Calculated properties

MGGAC run on L12 Ni3Sn in Pm-3m finished: D(E) averaged from about 0.4 eV below to about 0.4 eV above E_F = 0.754 states/eV per atom
r²SCAN+SOC run on La6IrP2Se3 in P-1, triclinic, chlorine-on-selenium substitution (site 2 of 2), 1/9 substitution finished: D(E) averaged from about 0.4 eV below to about 0.4 eV above E_F = 0.542 states/eV per atom
HSE06 run on Ca2Y4HfTiP8 in C2/m finished: D(E) averaged from about 0.4 eV below to about 0.4 eV above E_F = 0.106 states/eV per atom
HSE06 run on Al2B4SbAs5 in Cm, monoclinic finished: D(E) averaged from about 0.4 eV below to about 0.4 eV above E_F = 0.127 states/eV per atom
r2SCAN run on Zr4GaAl in P4/mcc, neutral Al vacancy, 24-atom cell finished: D(E) averaged from about 0.4 eV below to about 0.4 eV above E_F = 0.991 states/eV per atom
LDA run on La2YGaN in P4/mmm, tetragonal, neutral nitrogen vacancy, 30 atoms per supercell finished: D(E) averaged from about 0.4 eV below to about 0.4 eV above E_F = 0.652 states/eV per atom
r2SCAN run on Y3Zr2N4 in P-3m1, trigonal, niobium-on-zirconium substitution, 1/8 substitution finished: D(E) averaged from about 0.4 eV below to about 0.4 eV above E_F = 0.366 states/eV per atom
r2SCAN run on HfFe2Al in P4/mmm, tetragonal finished: D(E) averaged from about 0.4 eV below to about 0.4 eV above E_F = 0.668 states/eV per atom, spin polarisation in the vicinity of the Fermi level = -65.73 %, largest local spin magnetic moment μ_spin = 0.630 μB
PBEsol run on Sr2In3 in C2/m, monoclinic, cadmium-on-indium substitution (9-fold site), 1/18 substitution finished: D(E) averaged from about 0.4 eV below to about 0.4 eV above E_F = 0.756 states/eV per atom
BEEF-vdW run on Hf4Mn2Fe3Co3 in P-1, triclinic finished: D(E) averaged from about 0.4 eV below to about 0.4 eV above E_F = 1.112 states/eV per atom, spin polarisation in the vicinity of the Fermi level = -7.88 %, largest local spin magnetic moment μ_spin = 1.863 μB
SOGGA11 run on TiNbCo5Al in P4/mmm finished: D(E) averaged from about 0.4 eV below to about 0.4 eV above E_F = 0.688 states/eV per atom, spin polarisation in the vicinity of the Fermi level = -17.86 %, largest local spin magnetic moment μ_spin = 0.473 μB
HSE06 run on ZrIrPt2 in P4/mmm, Na substituting for Zr, 1 in 8 finished: D(E) averaged from about 0.4 eV below to about 0.4 eV above E_F = 0.470 states/eV per atom
BLYP run on Hf3NbCN2 in Imm2, orthorhombic finished: D(E) averaged from about 0.4 eV below to about 0.4 eV above E_F = 0.472 states/eV per atom
PBEsol run on Mn2Co5Ni in I4/mmm, tetragonal, lithium-on-manganese substitution, 1/8 substitution (remark: doubtful: it relaxed to a cell whose proportions differ from the given one's by over 8%) finished: D(E) averaged from about 0.4 eV below to about 0.4 eV above E_F = 1.357 states/eV per atom, spin polarisation in the vicinity of the Fermi level = -46.29 %, total spin moment m_s of the cell = 0.137 μB, largest local spin magnetic moment μ_spin = 2.453 μB
optPBE-vdW run on TiAl2 in I41/amd finished: D(E) averaged from about 0.4 eV below to about 0.4 eV above E_F = 0.460 states/eV per atom
r²SCAN+D3(BJ) run on MgLaSn6 in P4/mmm, tetragonal, neutral antisite magnesium on the lanthanum sublattice, 32 atoms per supercell finished: D(E) averaged from about 0.4 eV below to about 0.4 eV above E_F = 0.434 states/eV per atom
r2SCAN run on MgPt3 in I4/mmm, tetragonal, neutral magnesium vacancy, 32 atoms per supercell finished: D(E) averaged from about 0.4 eV below to about 0.4 eV above E_F = 0.707 states/eV per atom
r2SCAN run on Ca9Ag18Cd2Ga16 in Cm, monoclinic, middle pair finished: D(E) averaged from about 0.4 eV below to about 0.4 eV above E_F = 0.465 states/eV per atom
r²SCAN+D3(BJ)+SOC run on Cu3AlS4 in I-42m, tetragonal, tellurium-on-sulfur substitution, 1/16 substitution finished: D(E) averaged from about 0.4 eV below to about 0.4 eV above E_F = 0.604 states/eV per atom
HSE06 run on Ba3Rh7B2 in C2/m, monoclinic, neutral rhodium vacancy (6-fold site), 36 atoms per supercell finished: D(E) averaged from about 0.4 eV below to about 0.4 eV above E_F = 0.451 states/eV per atom
TM run on Mn2Ge in P63/mmc, hexagonal, arsenic-on-germanium substitution, dopant: As, 8.33% finished: D(E) averaged from about 0.4 eV below to about 0.4 eV above E_F = 0.800 states/eV per atom, spin polarisation in the vicinity of the Fermi level = -12.70 %, total spin moment m_s of the cell = 48.65 μB, largest local spin magnetic moment μ_spin = 2.498 μB
HSE06 run on Y2AgNi3Ge4 in C222, orthorhombic, lanthanum-on-yttrium substitution, 1/6 substitution finished: D(E) averaged from about 0.4 eV below to about 0.4 eV above E_F = 0.338 states/eV per atom
optB88-vdW run on Sc2Co4MgZn in Amm2, orthorhombic finished: D(E) averaged from about 0.4 eV below to about 0.4 eV above E_F = 0.889 states/eV per atom
LDA run on TaRhSi in Pnma, orthorhombic finished: D(E) averaged from about 0.4 eV below to about 0.4 eV above E_F = 0.353 states/eV per atom
r2SCAN run on CoNiRu2Cu3 in Imm2, orthorhombic finished: D(E) averaged from about 0.4 eV below to about 0.4 eV above E_F = 0.995 states/eV per atom, spin polarisation in the vicinity of the Fermi level = -15.02 %, largest local spin magnetic moment μ_spin = 1.813 μB, energy relative to the composition-weighted average of CoNi3Cu3 and CoRu3Cu3 in their Imm2 forms = 61.59 meV per atom
mBEEF run on Pt11Al5 in P2/m, monoclinic, neutral platinum vacancy (site 1 of 7), 32 atoms per supercell finished: D(E) averaged from about 0.4 eV below to about 0.4 eV above E_F = 0.349 states/eV per atom
HSE06 run on Zr5CN4 in Immm, orthorhombic, neutral zirconium vacancy (site 1 of 3), 30 atoms per supercell finished: D(E) averaged from about 0.4 eV below to about 0.4 eV above E_F = 0.207 states/eV per atom
PBEsol run on YNi3Cu2 in P6/mmm, hexagonal, aluminum-on-nickel substitution, 1/18 substitution finished: D(E) averaged from about 0.4 eV below to about 0.4 eV above E_F = 0.726 states/eV per atom
optB86b-vdW run on Mn2FeGa in Fm-3m, neutral Mn vacancy, 32-atom cell finished: D(E) averaged from about 0.4 eV below to about 0.4 eV above E_F = 1.102 states/eV per atom, spin polarisation in the vicinity of the Fermi level = 26.87 %, total spin moment m_s of the cell = 50.4 μB, largest local spin magnetic moment μ_spin = 2.530 μB
GAM run on Ca2Co4Ge3P in P4mm, tetragonal, nickel-on-cobalt substitution (next to 2 Ge and 2 P), dopant: Ni, 12.5% finished: D(E) averaged from about 0.4 eV below to about 0.4 eV above E_F = 0.601 states/eV per atom, spin polarisation in the vicinity of the Fermi level = -0.80 %, total spin moment m_s of the cell = 2.21 μB, largest local spin magnetic moment μ_spin = 0.747 μB
r²SCAN+rVV10 run on V5P3N in P63/mcm, hexagonal finished: D(E) averaged from about 0.4 eV below to about 0.4 eV above E_F = 0.777 states/eV per atom
PBEsol run on Ni4Mn3Fe in I4/mmm, tetragonal finished: D(E) averaged from about 0.4 eV below to about 0.4 eV above E_F = 1.031 states/eV per atom, spin polarisation in the vicinity of the Fermi level = -28.56 %, largest local spin magnetic moment μ_spin = 3.333 μB, magnetocrystalline anisotropy energy (positive for an easy axis) = 0.010 meV per atom, uniaxial magnetocrystalline anisotropy constant K_u (positive for easy axis) = 0.136 MJ/m³, orbital moment of the most magnetic element = 0.010 μB